Simulation summary

trigonal Ir-Pt compound IrPt [P-3m1, No. 164] ((2,2) superlattice) was studied in GGA-PBEsol, where its density of states within about 0.4 eV of the Fermi level equals 1.360 states/eV per atom.
PdPtGeSi [Pm] (1 + 1 superlattice) was studied in LDA, where its density of states within about 0.4 eV of the Fermi level equals 0.260 states/eV per atom.
Within PW91, monoclinic W-Re-Mo compound W6ReMo [P2/m, No. 10] ((1,1) superlattice) is found to have a density of states within about 0.4 eV of the Fermi level of 0.634 states/eV per atom.
Within GGA-PBEsol, triclinic Hf3ZrSiCN2 [P1, No. 1] ((2,2) superlattice) is found to have a density of states within about 0.4 eV of the Fermi level of 0.311 states/eV per atom.
Within RPBE, Pd [Fm-3m] (remark: doubtful) is found to have a density of states within about 0.4 eV of the Fermi level of 1.710 states/eV per atom.
trigonal NbWS3Te [P3m1, No. 156] ((1,1) superlattice) was studied in GGA-PBEsol (remark: doubtful), where its density of states within about 0.4 eV of the Fermi level equals 0.503 states/eV per atom.
Within MS2, monoclinic Hf2Zr2CN3 [C2/m, No. 12] ((2,2) superlattice) is found to have a density of states within about 0.4 eV of the Fermi level of 0.274 states/eV per atom.
TiVO4 [Cmmm] (1 + 1 superlattice) was studied in LDA, where its density of states within about 0.4 eV of the Fermi level equals 0.446 states/eV per atom, its spin polarisation near the Fermi level equals 80.33 % and its largest spin moment on one atom equals 0.719 μB.
Within RPBE, VMoSSeTe2 [P3m1] (1 + 1 superlattice) is found to have a density of states within about 0.4 eV of the Fermi level of 0.321 states/eV per atom, a spin polarisation near the Fermi level of -25.99 % and a largest spin moment on one atom of 0.763 μB.
Within GGA-PBE, Ta4Nb2C3N3 [P-62m] (1 + 1 superlattice) is found to have a density of states within about 0.4 eV of the Fermi level of 0.492 states/eV per atom.
orthorhombic Ti2V2Si3Pd [Pmmm, No. 47] was studied in GGA-PBEsol, where its density of states within about 0.4 eV of the Fermi level equals 0.715 states/eV per atom.
Within GGA-PBEsol, Ag2InSn [P2/c] (2 + 2 superlattice) is found to have a density of states within about 0.4 eV of the Fermi level of 0.341 states/eV per atom.